DFT results

CsS3Cl (R3m) was studied in DFT-PBEsol, where its density equals 2.253 g cm⁻³, its average nearest-neighbor distance ⟨dNN⟩ equals 2.526 angstrom, its cell parameter a equals 6.941 angstrom, its c-axis lattice parameter equals 14.02 angstrom and its S-site bond distance averaged over the first neighbor shell equals 2.124 angstrom.
Ge4H8N2S2 (C2/c) was studied in r²SCAN+rVV10+SOC, where its calculated smallest valence-to-conduction band gap at the same k-point equals 2.959 eV.
Within DFT (LDA), Cu2MnSiSSe3 (Cm) (in the Cu2CdSiSSe3 lattice) is found to have a calculated band gap of 0.29 eV.
C2HCl5 (Pnma) (pressure: 1.5 GPa) was studied in optB88-vdW, where its calculated smallest valence-to-conduction band gap at the same k-point equals 4.032 eV.
Within DFT-HSE06, Mg2Pb3S3Se2 (Imm2) (+2% equibiaxial strain in (001)) is found to have a cell parameter a of 4.099 angstrom, a cell parameter along the b axis of 5.973 angstrom, a c-axis lattice parameter of 20.37 angstrom, a density of 6.155 g cm⁻³, an average nearest-neighbor distance ⟨dNN⟩ of 2.765 angstrom and a shortest bond length from Pb to its first coordination sphere of 2.823 angstrom.
Within r²SCAN+SOC, Sc2PSe (Pmmn) (+0.75% equibiaxial strain in (001)) is found to have a density of electronic states g(E) within roughly 0.2 eV on either side of the Fermi level of 0.342 states/eV per atom.
Within DFT-HSE06, Mg4Sn3GeAs8 (P1) (ε_[001] = +1%, uniaxial) is found to have a cell parameter a of 6.906 angstrom, a cell parameter along the b axis of 7.250 angstrom, a c-axis lattice parameter of 8.615 angstrom, a density of 4.332 g cm⁻³, an average nearest-neighbor distance ⟨dNN⟩ of 2.552 angstrom and a shortest bond length from Ge to its first coordination sphere of 2.439 angstrom.
Within DFT-PBEsol, URhSi5 (uranium rhodium silicide) (P4/mmm) is found to have a formation energy from the elements of -0.35 eV atom⁻¹.